According to PBEsol, In₃GaO₆ (R3, no. 146) has a lowest Γ-point phonon frequency excluding acoustic modes (imaginary reported as negative) of 125.8 1/cm. According to HSE06, Mg₂ZrS₂O₂ (Cm, no. 8) has a computed band gap of 3.38 eV. At the LDA level, KInC2O6 (R-3) shows a mean atomic volume of 12.6 Å³/atom. At the PET-OMAD-S+D3(BJ) (machine-learned potential) level, 3R delafossite YCuO₂ (+1.6% (0001) biaxial strain) shows a lattice thermal conductivity at room temperature, averaged over x, y and z of 16.39 W m⁻¹ K⁻¹, a basal-plane (⊥ c) lattice thermal conductivity at room temperature of 15.12 W m⁻¹ K⁻¹, a κL along the c axis at room temperature of 18.92 W m⁻¹ K⁻¹ and a mean κ_lat of the monoisotopic crystal at room temperature of 16.54 W m⁻¹ K⁻¹. At the EAM (force field) level, Zr₂TiAu (P4/mmm, no. 123) (+1.6% (100) biaxial strain) shows a lowest Γ-point phonon frequency excluding acoustic modes (imaginary reported as negative) of 63.59 1/cm. At the MACE-MPA-0 (machine-learned potential) level, Au₂ZnGeS₄ (I4̄2m, no. 121) (remark: without LO-TO splitting) shows a top zone-centre optical mode of 299 1/cm. According to r2SCAN, Au₂As (Fm3̄m, no. 225) has a DOS within ~0.2 eV of EF of 0.308 states/eV per atom, a mean Fermi velocity ⟨vF⟩ of 8.064 10⁵ m/s, a ħω_p (directional average) of 5.209 eV and a ρ × λ (directional average) of 15.56 10⁻¹⁶ Ω m². At the PBEsol level, Li2SrO2 (P-3m1) shows a mean atomic volume of 11.8 Å³/atom.